Simulation summary

HfCp(NMe2)3 adsorbed on α-cristobalite SiO2(101) with 4.9 single silanols per nm², coverage 0.61 per nm², intact
functional: r²SCAN+rVV10
remark: this method missed its lab check
E_slab+ads − E_slab − E_ads,free: -1.15 eV

HCN adsorbed on CH-precovered Ir(111) with 5.8 CH per nm², periodic surface cell of 1.03 square nanometres
functional: rev-vdW-DF2
remark: this method missed its lab check on clean surfaces
chemisorption or physisorption energy (negative if bound): -0.96 eV
adsorption energy penalty vs. the clean surface (positive = weaker binding): 0.46 eV

1,3-dimethylimidazol-2-ylidene adsorbed on amorphous Si3N4 with 4.3 NH2 and 4.3 NH per nm², adsorbed without dissociation, 0.86/nm²
functional: rev-vdW-DF2//r²SCAN+rVV10
remark: not checked against measurements; one small patch, and a learned potential made the glass; the surface is metastable, as it has a lower form
E_slab+ads − E_slab − E_ads,free: -0.84 eV

Sn(NMe2)4 adsorbed on fluorinated monoclinic HfO2(-111), with 18.3 F per nm², adsorbed without dissociation, 0.76/nm²
functional: RPBE-D3//r²SCAN+rVV10
remark: not checked against measurements; the surface is metastable, as it has a lower form; a bond of the surface opens
E_slab+ads − E_slab − E_ads,free: -2.69 eV

SiMe3Cl adsorbed on bare β-Mo2N(001), adsorbed without dissociation, 0.69/nm²
functional: vdW-DF2
remark: the same calculation in r2SCAN+rVV10 missed its lab check; the surface is metastable, as it has a lower form; at best metastable, as a reacted form is lower in r2SCAN+rVV10
E_slab+ads − E_slab − E_ads,free: -0.62 eV

AlCl adsorbed on Ru(0001)
functional: RPBE//rev-vdW-DF2
remark: the same calculation in rev-vdW-DF2 missed its lab check
chemisorption or physisorption energy (negative if bound): -2.63 eV
ΔEf (vs. Al(s), HCl(g), H2(g)): -2.29 eV

H2O2 adsorbed on hydroxylated α-Al2O3(0001), with 15.3 bridging OH per nm², coverage 0.73 per nm², intact
functional: RPBE-D3//r²SCAN+rVV10
remark: not checked against measurements
E_slab+ads − E_slab − E_ads,free: -0.71 eV

BMe3 adsorbed on bare W(110), adsorbed without dissociation, 0.88/nm²
functional: r²SCAN+rVV10
remark: this method missed its lab check
E_slab+ads − E_slab − E_ads,free: -1.75 eV

adsorbed BH3 on clean CoSi2(111) with a Si–Co–Si triple layer as the outermost layer, adsorbed without dissociation, 0.91/nm²
functional: r²SCAN+rVV10
remark: not checked against measurements; counts from the monomer, though the vapour can be largely dimers
E_slab+ads − E_slab − E_ads,free: -1.67 eV

H2O adsorbed on (110)-oriented molybdenum after prior adsorption of 2.3 C₅H₅ groups per nm², periodic surface cell of 1.75 square nanometres
functional: rev-vdW-DF2
remark: this method missed its lab check on clean surfaces
chemisorption or physisorption energy (negative if bound): -0.59 eV

SiH3(NiPr2) on an initially clean (100) surface of MgO, adsorbed without dissociation, 0.71/nm²
functional: RPBE-D3//r²SCAN+rVV10
remark: not checked against measurements
E_slab+ads − E_slab − E_ads,free: -1.16 eV

CuCl adsorbed on Al-terminated θ-CuAl2(001) precovered with 6.8 CH3 per nm², 1.46 nm² cell
functional: optB88-vdW//rev-vdW-DF2
remark: the same calculation in rev-vdW-DF2 missed its lab check on clean surfaces; the surface itself rearranges; the layer rearranges into a higher form than its reference, and a lower one may exist; an adsorbed state may be short-lived
chemisorption or physisorption energy (negative if bound): -2.87 eV
adsorption energy penalty vs. the clean surface (positive = weaker binding): 0.46 eV

XeF2 on bare TiO2 anatase (101), adsorbed without dissociation, 0.86/nm²
functional: HSE06-D3//r²SCAN+rVV10
remark: not checked against measurements; at best metastable, as a reacted form is lower in r2SCAN+rVV10
E_slab+ads − E_slab − E_ads,free: -0.85 eV

CH3CCH(ads) on TiSi2(021) (C49 structure, Si termination, a < c < b)
functional: r²SCAN+rVV10//rev-vdW-DF2
remark: the same calculation in rev-vdW-DF2 missed its lab check
chemisorption or physisorption energy (negative if bound): -2.43 eV
formation energy relative to CH4(g) and H2(g): 2.88 eV

Ti(OiPr)4 adsorbed on a free monolayer of MoS2, adsorbed without dissociation, 0.72/nm²
functional: RPBE-D3//r²SCAN+rVV10
remark: not checked against measurements
E_slab+ads − E_slab − E_ads,free: -1.05 eV

atomic F adsorbed on fluorinated bixbyite In2O3(111), with 3.4 bridging F per nm², adsorbate surface density 0.56 × 10¹⁸ m⁻²
functional: HSE06-D3//r²SCAN+rVV10
remark: not checked against measurements; the program warned about an electronic state; a self-trapped state could be lower; the gap nearly closes, so it's sensitive to the cell and method
E_slab+ads − E_slab − E_ads,free: -1.37 eV
ΔE_ads relative to ½ F2(g): -0.59 eV